- reaction Ti(N(CH3)2)2Cl2(g) + (CH3)3CNH2(g) → TiN(s) + 1/2 CH3CH(CH3)CH3(g) + 1/2 CH3C(CH2)CH3(g) + HN(CH3)2(g) + CH3NCH2(g) + 2 HCl(g): RPBE//rev-vdW-DF2 (remark: this method missed its lab check, putting depositions too far uphill) reaction energy from total electronic energies 1.94 eV, thermodynamic driving force as ΔG of reaction at 200 °C, each gas at 1 bar -0.34 eV, thermodynamic driving force as ΔG of reaction at 300 °C, each gas at 1 bar -0.73 eV, thermodynamic driving force as ΔG of reaction at 400 °C, each gas at 1 bar -1.13 eV
- MgO [Fm-3m], N on O's site next to Na on Mg's site, charge -1, spin 1/2, about C4v symmetry, nucleus: O with 5 Mg at 2.00 to 2.09 Å and 1 Na at 2.22 Å, 3.11 Å from the atom with the most spin, mean of 4 alike: r2SCAN on HSE06 geometries ¹⁷O nuclear quadrupole coupling e²Qq/h 1.25 MHz, net spin within the atom's Voronoi cell 0.012 electrons
- amorphous In-Ga oxide (In:Ga = 1:5), Ga atom (bonded to 5 O; 3.54 Å from the defect) at an O vacancy holding one H (charge -1; as H on metal; the missing O was bonded to 3 Ga; nearest metals Ga at 1.4 Å, Ga at 1.9 Å, Ga at 2.0 Å, Ga at 3.2 Å and Ga at 3.5 Å): HSE06 on r2SCAN geometries (remark: such values missed their lab check; a learned potential made the glass; metals trap two of the electrons, and in HSE06 such forms are almost never as stable as charge +1) C_Q (e²qQ/h) of ⁷¹Ga 23.6 MHz
- amorphous In-Ga-Zn oxide (In:Ga:Zn = 10:1:1), O atom (bonded to 3 In; 3.34 Å from the defect) at interstitial H (charge +1; as a hydroxyl; nearest metals In at 2.6 Å, Ga at 2.7 Å, In at 2.7 Å, In at 3.3 Å and In at 3.4 Å): DFT (r2SCAN) (remark: such values missed their lab check; a learned potential made the glass; includes a lasting rearrangement of the glass) ¹⁷O C_Q 4.03 MHz, EFG asymmetry parameter η 0.70
- V_O + Cl near the interface of a-HfO2 on a-SiO2, 2.7 Å from interface 1 on the amorphous HfO2 side: HISS (remark: one site in one model; the same calculation in HSE06 missed its lab check) ε(+1/0) − E_VBM, a-HfO2 5.14 eV
- hydrogenated amorphous Si network (H12Si108) in which 10% of the atoms are H, reaction Si-Si + HBr → Si-Br + H-Si of one molecule with one Si-Si bond, for cleavage of one 2.33 Å bond selected for a low saddle-point energy, between the attacked Si (bonded to 4 Si) and the leaving Si (bonded to 4 Si, at 89°, 111° and 134° to the bond): r2SCAN on r2SCAN+rVV10 geometries (remark: barely checked against measurements; a learned potential made the glass; other bonds change too; some cells of the glass have a lower form; probably about 0.2 eV too low, to judge by coupled cluster on molecules; the attacked bond doesn't fully break) energy of the transition state with respect to the separated reactants (free molecule and glass) 0.22 eV
- hexagonal Ti5Si3 (titanium silicide) [P6_3/mcm], vanadium diffusing by the vacancy mechanism, substitutional on the Ti site, paired with V_Ti: DFT (r2SCAN) (remark: this method missed its lab check) activation energy for diffusion with a frozen-in vacancy concentration 3.15 eV
- an O vacancy with added N near the interface of amorphous HfO2 on monolayer MoS2, 1.1 Å into the amorphous HfO2 from interface 1: HSE06+D3(BJ) (remark: one site in one model; the defect moves or rebonds away from this site; a lower structure may be missing; not checked against measurements) binding energy of N relative to a free N atom (positive if bound), charge state +2 before and after binding 1.70 eV, E_bind (free N atom reference, >0 = bound), EF = E_VBM of single-layer MoS2 2.52 eV, passivation energy relative to a free N atom (positive for binding), mid-gap Fermi level of monolayer MoS2 2.33 eV, energy released on binding a free N atom, Fermi level at the conduction band minimum of monolayer MoS2 3.52 eV
- amorphous Ga-Zn oxide (Ga:Zn = 5:1), O atom (bonded to 3 Ga; 2.82 Å from the defect) at an O vacancy with one H 3.9 Å away (charge -1; as H on metal; the missing O was bonded to 2 Ga and 2 Zn; the metals nearest to the vacant site are Ga at 1.4 Å, Ga at 1.7 Å, Ga at 2.1 Å, Ga at 3.0 Å and Ga at 3.6 Å): HSE06 on r2SCAN geometries (remark: such values missed their lab check; a learned potential made the glass; metals trap two of the electrons) ¹⁷O C_Q 6.60 MHz
- cubic GaAs, Cu_Ga-Si_Ga associate, most stable geometry for each charge state: DFT (r2SCAN) relaxation volume ΔV_rel of the 0 charge state -8.7 Å³, (dE_f/dε_∥)_min over orientations, (001) biaxial strain, tension positive, q = 0 32 meV/%, largest (most positive or least negative) strain derivative of the formation energy among defect orientations, (001) biaxial tension, q = 0 71 meV/%, strain derivative of the defect formation energy for uniaxial stress along [110] (tensile strain positive), charge state 0, minimum over defect orientations 2 meV/%, strain derivative of the defect formation energy for uniaxial stress along [110] (tensile strain positive), charge state 0, maximum over defect orientations 67 meV/%
- cubic ordered Mg0.125Zn0.875Se [F-43m], point defect C_Se, ordered alloy, 16e site, first shell of 3 Zn and 1 Mg atoms, mean neighbour distance 2.47 Å: r2SCAN with HSE06 band edges zero-phonon line (ZPL) for hole capture at q = -2 1.88 eV, reorganization energy for hole capture by the q = -2 defect 0.44 eV, mean phonon energy of the q → q + 1 hole-capture transition with q = -2 38 meV, Huang–Rhys factor S (lower bound, hole capture, q = -2) 11.3, crossing-point barrier for nonradiative multiphonon hole capture by the center in charge state -2 1.20 eV, PL FWHM (300 K, hole capture, initial charge -2) 0.38 eV
- interstitial B atom beneath the W(110) surface, most stable subsurface site within 2.15 Å of the surface, 1.8 B per nm²: BEEF-vdW on rescaled rev-vdW-DF2 geometries (remark: the same calculation in rev-vdW-DF2 missed its lab check on pure metals) E_abs(B) vs. BH3(g) − 3/2 H2(g) (exothermic if < 0) 0.16 eV, energy relative to adsorbed B 1.20 eV
- gaseous Y(iPr)Cl2, name: dichloro(isopropyl)yttrium: ωB97M-V//ωB97X-D3(BJ) (remark: not checked against measurements) vertical ionization energy 8.49 eV, adiabatic ionisation energy 7.62 eV, VEA 0.75 eV, adiabatic electron affinity 0.94 eV, vertical detachment energy of the anion 1.09 eV
- a-InGaZnO (In:Ga:Zn = 2:3:1), O atom (neighbours Ga at 1.91 Å (which has 4 O), Ga at 2.12 Å (4 O), In at 2.15 Å (5 O), In at 2.57 Å (6 O); 2.4 Å from the defect) at an O vacancy (charge 0; the missing O was bonded to 2 In and 2 Ga; nearest metals In at 1.9 Å, Ga at 1.9 Å, Ga at 2.4 Å, In at 2.4 Å and In at 3.6 Å), broadening of 1 eV, energy axis shifted so the ZnO peak matches experiment: r2SCAN with half a core hole (remark: such values missed their lab check; a learned potential made the glass) O K-edge onset energy (σ = 0.25 Mb) 531.53 eV, centroid energy of the O K-edge absorption spectrum between 528 and 548 eV 538.08 eV, X-ray absorption peak energy Ep (O K edge, 1st of 3 peaks) 533.3 eV, O K-edge photoabsorption peak location (no. 2 of 3) 536.9 eV, hν at O K-edge XAS peak 3 of 3 538.5 eV
- low-density a-InGaZnO4 model with ρ = 5.24 g·cm⁻³, O atom (bonded to 2 In and 2 Zn; 3.21 Å from the defect) at an O vacancy holding one H (charge -1; as H on metal; the missing O was bonded to 2 In and 1 Zn; nearest metals In at 1.5 Å, In at 1.8 Å, Zn at 2.1 Å, Ga at 3.3 Å and Zn at 3.5 Å): DFT (r2SCAN) (remark: such values missed their lab check; a learned potential made the glass; it may ionize in a larger cell; metals trap two of the electrons, and in HSE06 such forms are almost never as stable as charge +1) ¹⁷O C_Q -3.84 MHz, EFG asymmetry parameter η 0.35
- monoclinic Ga2O3, Li_Ga-S_O associate, charge -1, spin 1/2, on the Ga site with 4 O at a mean 1.84 Å and the O site with 3 Ga at a mean 1.91 Å, about Cs symmetry, nucleus: Ga with 4 O at 1.79 to 1.88 Å, 3.36 Å from the atom with the most spin, mean of 2 alike: DD-PBE0 on HSE06 geometries (remark: this charge is never the stable one; the isotropic part lacks core polarization) isotropic hf interaction constant a of ⁶⁹Ga -9.31 MHz, Ga-69 dipolar hyperfine constant A_dip (A∥ = A_iso + 2A_dip) 0.30 MHz
- monoclinic HfO2, Al_Hf-Ti_Hf associate, charge -1, atom: O with 1 Al at 1.85 Å, 1 Ti at 2.01 Å and 1 Hf at 2.04 Å, 1.8 Å from the defect: HSE06 ΔSCF on r2SCAN geometries (remark: such values missed their lab check) O 1s BE shift referenced to the same crystallographic site in the pristine host -0.29 eV, O 1s binding energy minus its site-averaged value in the defect-free lattice -0.55 eV
- amorphous Si3N4 surface terminated with 4.3 NH2 and 4.3 NH per nm², etch step (*N)2(*NH)SiF + HF(g) + NH3(g) → (*N)2SiF2 + *NH2 + NH3(g) (HF breaking the Si-N back bond (to *NH), with NH3 as the proton's relay), 1.16 nm² slab cell, reaction at the Si with starting bonds of 1.61 Å to F and 1.70, 1.78 and 1.82 Å to N, of which the 1.70 Å one is cleaved: HSE06-D3(BJ)//r2SCAN+rVV10 (remark: not checked against measurements; one patch of a glass that a learned potential made; one site of one small amorphous model; other bonds change too; the surface is metastable, as it has a lower form) reaction energy E_rxn (separated reactants to separated products, best of the sites sampled) 1.23 eV
- MoSe2(1L)/In2S3(1L) stack (polar In2S3, α-In2Se3 prototype), √3×√3 polar layer rotated 30° and strained to the 2×2 MoSe2 lattice, with its polarization and tetrahedrally coordinated side toward the overlayer: optB86b-vdW (remark: not checked against measurements) ΔV (vacuum above minus vacuum below) 1.481 V
- orthorhombic Pca2_1 ZrO2:Mg (3.12% of cation sites) with compensating vacancies on 1.56% and additional uncompensated vacancies on 3.12% of the O sites, unstressed, one Zr31MgO61 SQS, uniform polarization inversion, polar → tetragonal → reversed polar: DFT-PBEsol (remark: the same calculation in r2SCAN+rVV10 missed its lab check; real films switch at far lower fields) intrinsic coercive field for forward switching, from the steepest slope of the energy path 6.8 MV/cm, intrinsic coercive field from max. dE/dP along the path, backward switching 7.4 MV/cm
- reaction RuCp2(g) + 10 HCOOH(g) → Ru(s) + 20 CO(g) + 15 H2(g): rev-vdW-DF2 (remark: this method missed its lab check, putting depositions too far uphill) thermodynamic driving force as ΔG of reaction at 300 °C, each gas at 1 bar 0.01 eV
- hydrogen-terminated silicon (100)-(2×1) with one hydrogen atom at each end of every dimer, band of the skeletal bend at CH bonded to two C and Si (mixed with the Si-C stretch of CH bonded to two C and Si; bend of CH bonded to two C; the lower in wavenumber of 2 such; one mode per cell) at the reacting site after the step Si-H* + CoCp2 → Si-C5H5* + CoH(C5H5), 1.2 nm² supercell: DFT-PBEsol (remark: the product may have lower forms) harmonic vibrational frequency 676 1/cm
- In-site P near the Al2O3/InP(001) interface with indium-terminated InP, 8.6 Å into the InP from interface 2, the lower cation-terminated (001) face of InP against Al2O3, at a site bonded to 4 P: hybrid DFT (HSE06) (remark: one site in one model; this method missed its lab check) trap energy ET − EV for the +1/0 transition, with respect to the InP valence band 1.04 eV, Ec − E(+1/0), InP 0.28 eV, ε(+1/0) − E_VBM, a-Al2O3 2.28 eV, EC − Et (+1/0, a-Al2O3) 3.16 eV
- Be at the coincidence interface of Cu(111) with N-terminated TiN(111), one solute atom per 0.66 nm², matched at 4:3 surface cells, rotated by 30°, TiN strained by -2.4% and -2.4%: DFT (r2SCAN) (remark: this method missed its lab check; an idealized interface, with no sites tried inside the TiN) free-surface minus interface segregation energy per solute atom (Rice-Wang, negative = embrittling), with the solute on the TiN fracture surface -1.78 eV, areal change in work of separation caused by the solute (negative if embrittling), solute on the TiN fracture surface -0.43 J m⁻²
- TiSi2 [Cmcm], dissolved Ni, rich limits set by the pure elements or spontaneous vacancies, ignoring other compounds: RPBE on r2SCAN geometries (remark: the same calculation in r2SCAN missed its lab check) equilibrium activation energy Q for diffusion via Ti vacancies in the Ti-rich limit, measured from its lowest-energy site 9.19 eV, activation energy for Si-vacancy-mediated diffusion at equilibrium under Ti-rich conditions, referenced to the most stable site 1.47 eV, activation energy for Ti-vacancy-mediated diffusion at equilibrium under Si-rich conditions, referenced to the most stable site 5.74 eV, equilibrium activation energy Q for diffusion via Si vacancies in the Si-rich limit, measured from its lowest-energy site 2.16 eV
- zinc blende BP [F-43m], point defect Ta_B, q = +2, Ta displaced from the lattice site after relaxation: PBEsol (partly with r2SCAN force constants) + T-matrix (remark: not checked against measurements; from a small supercell, whose images affect the defect strongly) lowest phonon scattering resonance frequency (sharp or broad) from phase-shift analysis 3.0 THz
- polar orthorhombic (Pca21) ZrO2 with Ge on 3.12% of the cation sites and Ce on 3.12% of the cation sites, stress-free, one quasi-random Zr30GeCeO64 cell: DFT (LDA) (remark: not checked against measurements) average ion-clamped dielectric constant ε∞ 5.56
- gaseous Cr(CO)5(NH3)⁺, cation of: amminepentacarbonylchromium: ωB97M-V//ωB97X-D3(BJ) spin multiplicity of the ground state 2
- a-Ta2O5, reaction Ta-O + HBr → Ta-Br + H-O of one molecule with one Ta-O bond, saddle-point configuration, one Ta–O bond (2.01 Å) picked for low saddle-point energy, attacked Ta bound to 5 O, leaving O shared by 3 Ta, angles of 100° and 141° with this bond: r2SCAN+rVV10 (remark: a learned potential made the glass; the attacked bond doesn't fully break) Bader charge on the attacked Ta atom 2.90 e, atoms-in-molecules (AIM) net charge of the leaving oxygen -1.28 e, AIM charge on the bromine atom from the reactant molecule -0.34 e, Bader charge of the transferred hydrogen 0.35 e
- Cr at the Σ3 (112)[1-10] symmetric tilt grain boundary in bcc Mo, one solute atom per 0.73 nm²: RPBE (remark: the same calculation in r2SCAN missed its lab check) solute binding energy at the most stable site relative to a substitutional site in bulk Mo, negative if bound -0.05 eV
- interstitial H near the interface of HfO2 on GaN(0001), 1.1 Å into the amorphous HfO2 from interface 1, the Ga face, (0001), of GaN against HfO2, bonded to 1 O at charge +1, bonded to 1 Ga + 1 Hf at charge -1: TASK (remark: one site in one model; a metastable level in HSE06; the H stays a proton, with its electrons on the stack's own atoms; its depth differs with its charge; the same calculation in HSE06 missed its lab check) trap energy ET − EV for the 0/-1 transition, with respect to the GaN valence band 0.83 eV
- a-InGaZnO (In:Ga:Zn = 2:1:3), O atom (bonded to 2 In and 2 Zn; 2.54 Å from the defect) at two interstitial H from a split H2 (charge 0; as one H on metal and a hydroxyl; the metals nearest to either H are Zn at 1.7 Å, Zn at 1.8 Å, Zn at 2.2 Å, In at 2.6 Å and In at 2.8 Å): DFT (r2SCAN) (remark: such values missed their lab check; a learned potential made the glass) ¹⁷O C_Q 1.91 MHz, EFG asymmetry parameter η 0.64